PtNiSi4 [#166], external pressure of 2 GPa / PBEsol / mean atomic volume: 14.5 A^3/atom
GaAlO3 [#155], external pressure of 5 GPa / PET-OMAD-S (machine-learned potential) (remark: without LO-TO splitting) / top zone-centre optical mode: 716 1/cm
In2GaAlN4 [Pm] / HSE06@PBE / calculated bandgap energy: 1.73 eV
SnHfSiO6 [P2], +3% uniaxial strain along [010], other dimensions held / LDA / strain energy per atom: 5.190 meV/atom / uniaxial stress (tension positive): 3.168 GPa
rock-salt LiBr, external pressure of 1 GPa / r2SCAN / calculated direct band gap: 6.160 eV; vs measured: LiBr (NaCl structure, Fm-3m) at ambient pressure: band gap = 7.95 eV
ScInO3 [#194], (10-10) biaxial strain, ε = -3% / PBEsol (remark: doubtful) / strain energy per atom: 17.39 meV/atom
InTlTe [#62] / PET-MAD-S 1.6 (machine-learned potential) (remark: doubtful: it relaxed to a cell whose proportions differ from the given one's by over 8%) / mean atomic volume: 33.0 A^3/atom
ScInN2 [P4/mmm] / GW (G₀W₀@PBE) / calculated direct band gap: 1.174 eV
Ba3La2Bi3 [P-4m2] / PBE / calculated density: 6.576 g/cc / mean nearest-neighbour distance: 3.508 angstrom / a: 4.866 angstrom / c-axis lattice parameter: 14.04 angstrom / first-shell ⟨d⟩ at the La site: 3.456 angstrom
TaCoAl2 [I4/mmm] / PET-OMat-S (machine-learned potential) (remark: not the ground state; without LO-TO splitting) / top zone-centre optical mode: 330 1/cm
Hg4SSe3 [P3m1], +2.4% biaxial strain in the (0001) plane, other dimensions held / revTPSS / calculated bandgap energy: 0.00 eV
In5As2Sb3 [#160], external pressure of 1 GPa / PET-OMAD-S (machine-learned potential) / mean atomic volume: 31.3 A^3/atom